{"formula": "HfSi2N4", "sg": "Cc", "xc": "HSEsol", "calculated band gap [eV]": 2.95}
{"formula": "ZrSiO4", "sg": "I-4m2", "case": "(100) surface, 3.7 Å film", "xc": "GGA-PBEsol", "electron affinity [eV]": 3.58}
{"formula": "ordered MgSi0.5Ge0.5N2", "sg": "Pc", "xc": "GGA-PBE", "mean distance from Ge to its 4 nearest neighbours [Å]": 1.889, "mean distance from Si to its 4 nearest neighbours [Å]": 1.771}
{"formula": "α-quartz GeO2", "sg": "P3121", "case": "(0001) surface, 7.6 Å film", "xc": "PBE+D3(BJ)", "remark": "doubtful: it includes the strain energy of another functional's geometry", "surface energy [J/m2]": 0.99}
{"formula": "Pb2SnS2Te", "sg": "P3m1", "case": "(11-20) surface, 4.3 Å film", "xc": "GGA-PBE", "mean distance to the nearest neighbour [Å]": 2.731, "distance between the film's outermost nuclei [Å]": 2.259, "shortest distance between two atoms [Å]": 2.607}
{"formula": "MoNbS4", "sg": "P-6m2", "case": "neutral molybdenum vacancy defect (VMo), 24-atom cell", "xc": "r²SCAN", "density of states within about 0.4 eV of the Fermi level [states/eV per atom]": 0.686}
{"formula": "PtCuAl3", "sg": "P3m1", "case": "(11-20) surface, 6.4 Å film", "xc": "GGA-PBE", "work function [eV]": 4.58}
{"formula": "ordered W0.5Mo0.5Ge0.5Si1.5", "sg": "Amm2", "xc": "GGA-PBE", "density of states within about 0.2 eV of the Fermi level [states/eV per atom]": 0.102}